First-principles data

Crystal  Space group  Method  Incompressibility [GPa]
As$_2$BiGa$_4$N  No. 160  PET-OMat-S (machine-learned potential)  54